* gas-phase dissociation IrCp(PMe3) → IrCp + PMe3: B2GP-PLYP-D3(BJ)//ωB97X-D3(BJ) (remark: not checked against measurements) bond dissociation energy at 0 K 3.13 eV
* wurtzite gallium(III) nitride, Se replacing N (Se_N), in its lowest form at each charge: r²SCAN (remark: not checked against measurements) relaxation volume (charge +1, Fermi level at the valence band top) 16.7 Å³, relaxation volume (charge +1, Fermi level at the conduction band bottom) 22.4 Å³, slope of the formation energy with tensile biaxial strain in the (001) plane (charge +1, Fermi level at the valence band top) -336 meV/%, slope of the formation energy with tensile strain under uniaxial stress along [100] (charge +1, Fermi level at the valence band top) -113 meV/%
* gas-phase reaction VO(OiPr)3 + HF → VOF(OiPr)2 + iPrOH: PBE0-D3(BJ) magnitude of the transition state's imaginary frequency 440 cm-1, F-H distance in the transition state (breaking bond) 1.228 Å, V-O distance in the transition state (breaking bond) 1.954 Å, O-H distance in the transition state (forming bond) 1.116 Å, V-F distance in the transition state (forming bond) 2.183 Å
* low-density amorphous InGaZnO4 (5.53 g/cm³), Zn atom (with a share of the trapped electrons; neighbours O at 1.97 and 2.07 Å; H at 1.93 Å; nearest metal In at 2.64 Å; 1.93 Å from the defect) at an O vacancy holding one H (charge -1; as H on metal; the missing O was bonded to 1 Ga and 2 Zn; nearest metals Ga at 1.8 Å, Zn at 2.1 Å, Zn at 2.6 Å, In at 2.9 Å and Ga at 3.1 Å): r²SCAN (remark: such values missed their lab check; a learned potential made the glass; the structure isn't a minimum in HSE06; it may ionize in a larger cell; metals trap two of the electrons, and in HSE06 such forms are almost never as stable as charge +1; includes a lasting rearrangement of the glass) quadrupole coupling C_Q of ⁶⁷Zn 27.2 MHz, field-gradient asymmetry η 0.47
* single gas-phase pair of neutral Sr and Sn atoms, lowest electronic state found, relative to the separate atoms: scalar-relativistic MP2 (remark: not checked against measurements) interaction energy (1.5 Å apart) 35.22 eV, interaction energy (1.6 Å apart) 24.60 eV, interaction energy (1.8 Å apart) 12.12 eV, interaction energy (2 Å apart) 6.089 eV, interaction energy (2.2 Å apart) 3.134 eV, interaction energy (2.4 Å apart) 1.199 eV
* single gas-phase pair of neutral B and Si atoms, lowest electronic state found, head-on collision, by centre-of-mass energy: scalar-relativistic ωB97M-V (remark: not checked against measurements) distance of closest approach (at 1000 eV) 0.2683 Å, distance of closest approach (at 3000 eV) 0.1447 Å
* amorphous SiO2 film surface with an areal OH density of 4.1/nm², tricarbonyl(cycloheptatriene)molybdenum adsorbed on a full inhibitor layer of trimethoxy(propyl)silane (bound by Si(nPr)(OMe)3 + H* → SiC5H13O2* + CH4O; 2.8 per nm²), less one molecule per cell,, 1.45 nm² cell: transition-state theory on rev-vdW-DF2//r2SCAN+rVV10 (remark: not checked against measurements; one patch of a glass that a learned potential made; the slab has a lower form; with estimated vibrations) Arrhenius activation energy of molecular desorption (250 °C) 0.76 eV, log10 of the rate constant of molecular desorption in s⁻¹ (150 °C) 8.9, log10 of the rate constant of molecular desorption in s⁻¹ (250 °C) 10.6, log10 of the rate constant of molecular desorption in s⁻¹ (350 °C) 11.8
* InSb (space group F-43m), Tl on In's site at the intrinsic stacking fault on (111), charge 0: r2SCAN (VASP) (remark: not checked against measurements; no larger than its uncertainty) change in the fault energy per 1% of sites (of the In sites, estimated for a dilute random solution) 0.1 mJ/m²
* an isolated pair of neutral F and Zr atoms, lowest electronic state found, positive if the Zr end is positive: scalar-relativistic r2SCAN dipole moment (1 Å apart) -3.07 D, dipole moment (1.1 Å apart) -2.49 D, dipole moment (1.2 Å apart) -1.70 D, dipole moment (1.3 Å apart) -2.02 D, dipole moment (1.4 Å apart) -1.37 D, dipole moment (1.5 Å apart) 0.67 D
* gaseous C2F5CH=CH2, name: 3,3,4,4,4-pentafluoro-1-butene: ωB97M-V without VV10//ωB97X-D3(BJ) dipole moment 2.51 D, mean static electronic polarizability 8.09 Å³
* lanthanum-doped wurtzite GaN (33.3% of cation sites), (0001) film at -1% biaxial strain, one quasi-random Ga32La16N48 cell, single domain: GGA-PBEsol (remark: not checked against measurements) elastic constant C11 167 GPa, elastic constant C12 96 GPa, elastic constant C13 95 GPa, elastic constant C33 213 GPa, elastic constant C44 33 GPa
* gaseous Nb(NtBu)(NEt2), name: (tert-butylimido)(diethylamido)niobium: binary-encounter-Bethe (BEB) theory on Hartree-Fock orbitals with an ωB97M-V threshold (remark: not checked against measurements; Hartree-Fock's electronic state may differ from DFT's; a ground state's spin is unsure) peak total electron-impact ionization cross section 30.9 Å², electron energy at the peak of the ionization cross section 74 eV
* H interstitial defect near the Al2O3–Al0.25Ga0.75N(0001) interface, 2.4 Å into the amorphous Al2O3 from interface 1, the Ga face, (0001), of Al0.25Ga0.75N against Al2O3, bonded to 1 O at charge +1, bonded to 3 Al at charge -1: HISS (remark: one site in one model; shallow levels aren't counted; its depth differs with its charge) stable charge with the Fermi level at the VBM of Al0.25Ga0.75N 1 e, stable charge with the Fermi level at the CBM of Al0.25Ga0.75N -1 e
* Ta5N6 (space group P63/mcm), r2SCAN structure: PBEsol + Boltzmann transport with a constant mean free path (remark: the same calculation in r2SCAN missed its lab check) apparent carrier density from the size of the mean Hall coefficient at 295 K 1.18 ×10²² cm⁻³, Hall mobility at 295 K per nm of mean free path 3.00 cm²/(V s)
* ZB indium(III) phosphide, In-vacancy-assisted migration of In-site Si, path: the lowest for long-range travel, charge -2: r²SCAN migration barrier 2.95 eV
* single gas-phase pair of neutral As and Nb atoms, lowest electronic state found, spin-unrestricted: scalar-relativistic r2SCAN expectation value of S² (0.3 Å apart) 2.00, expectation value of S² (0.35 Å apart) 2.00, expectation value of S² (0.4 Å apart) 2.00, expectation value of S² (0.45 Å apart) 2.01, expectation value of S² (0.5 Å apart) 0.00, expectation value of S² (0.6 Å apart) 0.00
* tetragonal (P42/nmc) ZrO2 with La on 12.5% of the cation sites, Ce on 6.25% of the cation sites and compensating vacancies on 3.12% of the O sites, stress-free, one quasi-random Zr26La4Ce2O62 cell: r²SCAN (remark: not checked against measurements; the tetragonal cell is distorted, and is tetragonal only on average) shortest edge of the pseudocubic cell 5.195 Å, middle edge of the pseudocubic cell 5.225 Å, longest edge of the pseudocubic cell 5.249 Å
* dinickel silicide (space group Pnma), free-standing 0.47 nm diameter [010] nanowire, 6 atoms per repeat, as Ni4Si2, 300 K, current along the wire: PBEsol on rescaled r2SCAN geometries (remark: not checked against measurements) ballistic conductance (Fermi level shifted by -0.2 eV) 3.93 G₀, ballistic conductance (Fermi level shifted by -0.1 eV) 4.00 G₀, ballistic conductance (Fermi level shifted by +0.1 eV) 4.00 G₀, ballistic conductance (Fermi level shifted by +0.2 eV) 4.00 G₀
* freestanding (-111)-oriented monoclinic ZrO2 (P21/c) thin film with a thickness of 5 cation layers, with 3 H2O taken up on each face per 44 Å² cell: one-shot HSE06 on r2SCAN+rVV10 orbitals and geometries (remark: not checked against measurements) energy relative to the bulk monoclinic (P21/c) phase and free H2O at 0 K -17.5 meV per cation
* zinc blende gallium(III) phosphide (space group F-43m), F replacing P (F_P): r2SCAN with HSE06 band edges transition level above valence band (+2/0) 0.74 eV, transition level below conduction band (+2/0) 1.52 eV
* bare W(110), (cyclopentadienyl)tris(dimethylamido)hafnium adsorbed on a full inhibitor layer of hexanethiol (bound by HexSH → C6H13S* + ½ H2; 6.1 per nm²), less one molecule per cell,, 1.48 nm² cell: transition-state theory on optB88-vdW//r2SCAN+rVV10 (remark: not checked against measurements; the reference layer relaxed to a lower form; with estimated vibrations) Arrhenius activation energy of molecular desorption (250 °C) 0.92 eV, log10 of the rate constant of molecular desorption in s⁻¹ (150 °C) 8.1, log10 of the rate constant of molecular desorption in s⁻¹ (250 °C) 10.2, log10 of the rate constant of molecular desorption in s⁻¹ (350 °C) 11.6
* MoO2Cl2 on unpassivated hexagonal La2O3(0001), coverage 0.83 per nm², intact: r2SCAN+rVV10 deformation energy of the surface 0.77 eV, deformation energy of the adsorbate 1.49 eV, interaction energy of the deformed adsorbate and surface -4.87 eV, nonlocal dispersion term of the adsorption energy -0.42 eV, zero-point energy change on adsorption 0.03 eV, highest harmonic wavenumber of the adsorbate 937 cm-1
* single gas-phase pair of neutral Cl and As atoms, lowest electronic state found, relative to the separate atoms: scalar-relativistic MP2 (remark: not checked against measurements) interaction energy (0.4 Å apart) 2026.0 eV, interaction energy (0.45 Å apart) 1496.8 eV, interaction energy (0.5 Å apart) 1110.2 eV, interaction energy (0.6 Å apart) 605.3 eV, interaction energy (0.7 Å apart) 354.2 eV, interaction energy (0.8 Å apart) 222.3 eV
* amorphous mixed oxide of indium, gallium and zinc in the atomic proportions 2:1:1, O atom (neighbours Ga at 1.90 Å (which has 4 O), In at 2.11 Å (4 O), In at 2.17 Å (5 O); 2.44 Å from the defect) at an O vacancy (charge +1; the missing O was bonded to 3 In and 1 Zn; nearest metals In at 2.1 Å, Zn at 2.2 Å, In at 2.3 Å, In at 2.5 Å and Ga at 3.3 Å): LAK on r2SCAN geometries (remark: not checked against measurements; a learned potential made the glass; it may ionize in a larger cell; this form is never the stable one in HSE06) isotropic ¹⁷O hyperfine coupling -96.0 MHz, principal ¹⁷O hyperfine value (smallest in size) -91.0 MHz, principal ¹⁷O hyperfine value (middle in size) -91.0 MHz, principal ¹⁷O hyperfine value (largest in size) -107 MHz
* amorphous Ga-Zn oxide (Ga:Zn = 5:1), Ga atom (neighbours O at 1.90, 1.90, 1.94, 1.95 and 2.00 Å; nearest metal Ga at 2.98 Å; 4.97 Å from the defect) at an O vacancy (charge +1; the missing O was bonded to 1 Ga and 2 Zn; nearest metals Ga at 1.9 Å, Zn at 2.3 Å, Zn at 2.5 Å, Ga at 3.3 Å and Ga at 3.5 Å): r²SCAN (remark: a learned potential made the glass; this form is never the stable one in HSE06) net s spin on the atom (in its PAW sphere) 0.004 electrons, net p spin on the atom (in its PAW sphere) 0.003 electrons, net d spin on the atom (in its PAW sphere) 0.001 electrons
* amorphous gallium zinc oxide with an atomic Ga:Zn ratio of 2:1, O atom (bonded to 2 Ga and 1 Zn; 3.92 Å from the defect) at interstitial H (charge +1; as a hydroxyl; nearest metals Ga at 2.4 Å, Zn at 2.5 Å, Ga at 2.7 Å, Ga at 2.8 Å and Zn at 2.8 Å): r²SCAN (remark: not checked against measurements; a learned potential made the glass; without the cell's charged background, about 0.2 eV higher per unit of positive charge; with the core hole its sign may differ) initial-state O 1s binding-energy shift (relative to its element's mean in the defect-free film) -0.35 eV, initial-state O 1s binding-energy shift (relative to the same atom without the defect) 0.14 eV
* the first intermediate in the aqueous cleavage of the Ge-O bond of GeH2(SiH3)-OH (a cluster model of SiGe) by HF2⁻, 3 further explicit waters, etchant at 1 mol/L, associative path; at this point: adduct: ωB97M-V/SMD//B3LYP-D4 Ge-O Wiberg bond order (bond to the leaving group) 0.40, intrinsic atomic orbital charge on the central Ge 0.66 e, intrinsic atomic orbital charge on the leaving O -0.79 e, Ge-F Wiberg bond order (new bond) 0.33
* interstitial F at the coincidence interface of RuAl(110) with N-terminated TiN(111), one solute atom per 1.64 nm², matched at 13:21 surface cells, rotated by 11.3°, TiN strained by 1.7% and -1.2%: r²SCAN (remark: this method missed its lab check; an idealized interface, with no sites tried inside the TiN; a lower, rearranged form isn't counted; the host has moments that may be an artifact) Rice-Wang change in the work of separation per solute atom (negative if embrittling) (solute on the TiN fracture surface) -3.11 eV, change in the work of separation per area (solute on the TiN fracture surface) -0.30 J/m²
* F on O's site in amorphous In-Zn oxide (In:Zn = 1:3), at an O site originally bonded to Zn at 1.99 Å, Zn at 2.02 Å, In at 2.13 Å, In at 2.30 Å, Fermi level at the conduction band minimum, against ½F2 and ½O2: r²SCAN (remark: a learned potential made the glass; not checked against measurements; one site in one model; in a larger cell the conduction band may take its electrons) formation energy (charge -1) 1.08 eV
* the gas-phase dissociative ionization e⁻ + ZrMeCl2 → ZrCl2⁺ + CH3 + 2 e⁻: r2SCAN-D4//ωB97X-D3(BJ) (remark: not checked against measurements) thermochemical threshold energy at 0 K 10.18 eV
* copper(I) oxide (space group Pn-3m), Mg replacing Cu (Mg_Cu), in its lowest form at each charge: r²SCAN (remark: not checked against measurements) lowest principal value of the elastic dipole (positive if it expands the crystal) (charge +1, Fermi level at the valence band top) -11.1 eV, middle principal value of the elastic dipole (positive if it expands the crystal) (charge +1, Fermi level at the valence band top) -10.4 eV, highest principal value of the elastic dipole (positive if it expands the crystal) (charge +1, Fermi level at the valence band top) -9.1 eV
* surface step H2* + Cl* → HCl* + H* over Co/Si-terminated CoSi2(110): r2SCAN+rVV10//rev-vdW-DF2 (remark: not checked against measurements) reaction energy (each species adsorbed separately) 1.02 eV